Simulation summary

Mn at the Si position in 3C-silicon carbide (3C polytype, charge +1, spin 1, about Td symmetry, nucleus: C with 3 Si at 1.91 Å and 1 Mn at 1.92 Å, 1.92 Å from the atom with the most spin, mean of 4 alike) was studied in HSE06 hybrid DFT (remark: may be spin-contaminated), where its isotropic ¹³C hyperfine coupling a equals -29.7 MHz, its axial ¹³C hyperfine coupling b (A∥ = a + 2b) equals -5.85 MHz, its net spin on the atom (in its Voronoi cell) equals -0.171 electrons, its net s spin on the atom (in its PAW sphere) equals -0.012 electrons and its net p spin on the atom (in its PAW sphere) equals -0.110 electrons.

Within DD-PBE0 on HSE06 geometries, a substitutional Nb atom in cubic diamond (carbon) (charge 0, spin 1/2, about D2d symmetry, nucleus: C with 4 C at 1.53 to 1.55 Å, 4.39 Å from the atom with the most spin, mean of 8 alike) is found to have an isotropic ¹³C hyperfine coupling a of 2.33 MHz, an axial ¹³C hyperfine coupling b (A∥ = a + 2b) of 0.24 MHz and a net spin on the atom (in its Voronoi cell) of 0.001 electrons.